Simulation summary

HSE06+D3(BJ) run on V₂SnWS₈ in Pmm2, no. 25 finished: ΔE_f = -0.77 eV atom⁻¹
HSE06 run on Ag2CuAl9 in P-3m1 finished: ΔE_f = 0.03 eV atom⁻¹
AM05 run on Sc₂AgIn in Fm-3m, no. 225 finished: ΔE_f = -0.40 eV atom⁻¹
vdW-DF-cx run on CdZn₄Se₄Te in Imm2, no. 44 (remark: doubtful: it includes the strain energy of another functional's geometry) finished: ΔE_f = -0.54 eV atom⁻¹
r2SCAN run on Ti3AuN in P63/mmc finished: ΔE_f = -1.04 eV atom⁻¹
RPA@PBEsol run on Co2AlSi2 in P-3m1 (remark: doubtful: it includes the strain energy of another functional's geometry) finished: ΔE_f = -0.39 eV atom⁻¹
rSCAN run on Pb3SnS4 in P4/mmm finished: ΔE_f = -0.60 eV atom⁻¹
PBEsol run on LuCuO₂ in R-3m, no. 166 finished: ΔE_f = -2.40 eV atom⁻¹
r2SCAN run on Ca₂ScNbO₆ in Fm-3m, no. 225 finished: ΔE_f = -3.28 eV atom⁻¹
OFR2 run on HfZrO in P3m1, no. 156 (remark: doubtful: it includes the strain energy of another functional's geometry) finished: ΔE_f = -1.84 eV atom⁻¹
r2SCAN+D3(BJ) run on Ag₂Au₂Br₃Cl₅ in P1, no. 1 finished: ΔE_f = -0.53 eV atom⁻¹
MACE-MPA-0 (machine-learned potential) run on TiCo₃Ga₄ in P4/mmm, no. 123 finished: ΔE_f = -0.33 eV atom⁻¹
PET-MAD-S 1.6 (machine-learned potential) run on CsRbKAt₃ in C2/m, no. 12 finished: ΔE_f = -1.57 eV atom⁻¹
r2SCAN run on TiPd5 in Cmmm finished: ΔE_f = -0.50 eV atom⁻¹
PET-OMAD-S (machine-learned potential) run on Ge₄S₃Te in C2/m, no. 12 finished: ΔE_f = -0.20 eV atom⁻¹
LDA run on BiSbSTe₂ in C2/m, no. 12 (remark: doubtful: it includes the strain energy of another functional's geometry) finished: ΔE_f = -0.20 eV atom⁻¹
WC run on La₅Si₂O₁₂ in C2/m, no. 12 (remark: doubtful: it includes the strain energy of another functional's geometry) finished: ΔE_f = -3.21 eV atom⁻¹
PBEsol+D3(BJ) run on Ag₂HgBr₂I₂ in P1, no. 1 (remark: doubtful: it includes the strain energy of another functional's geometry) finished: ΔE_f = -0.48 eV atom⁻¹
r2SCAN+D3(BJ) run on GaB3N4 in P-43m finished: ΔE_f = -0.81 eV atom⁻¹
HSE06 run on Zr₂TiNiSi₄ in Pm, no. 6 (remark: doubtful: it includes the strain energy of another functional's geometry) finished: ΔE_f = -0.65 eV atom⁻¹
r2SCAN run on MgZn₃O₄ in P-4m2, no. 115 finished: ΔE_f = -1.93 eV atom⁻¹
optB86b-vdW run on Lu₂Sc₂S₄Br₃Cl in Fmm2, no. 42 (remark: doubtful: it includes the strain energy of another functional's geometry) finished: ΔE_f = -2.16 eV atom⁻¹
r2SCAN run on Hf₂ZrTiN₂ in Amm2, no. 38 finished: ΔE_f = -1.36 eV atom⁻¹
PET-OMat-S (machine-learned potential) run on C₂Ge₇Si₃ in P3m1, no. 156 finished: ΔE_f = 0.41 eV atom⁻¹
PET-OMat-S (machine-learned potential) run on Ag₃TaS₃Se in R3m, no. 160 finished: ΔE_f = -0.51 eV atom⁻¹
r2SCAN+D4 run on CdP₂O₆ (cadmium metaphosphate) in P-31m, no. 162 finished: ΔE_f = -2.06 eV atom⁻¹
PBEsol run on Pt2CuAl in P4/mmm finished: ΔE_f = -0.72 eV atom⁻¹
PBEsol run on SrCaSi in F-43m, no. 216 finished: ΔE_f = -0.40 eV atom⁻¹
RPA@r2SCAN run on CaMgSe₂ in R-3m, no. 166 finished: ΔE_f = -1.89 eV atom⁻¹
HSE06 run on YNiAl₅ in P4/mmm, no. 123 (remark: doubtful: it includes the strain energy of another functional's geometry) finished: ΔE_f = -0.51 eV atom⁻¹
MS-PBEl run on AlPbO₃ in P-31m, no. 162 finished: ΔE_f = -1.81 eV atom⁻¹
MACE-MPA-0+D3(BJ) (machine-learned potential) run on Mg2BrI3 in Pm finished: ΔE_f = -1.49 eV atom⁻¹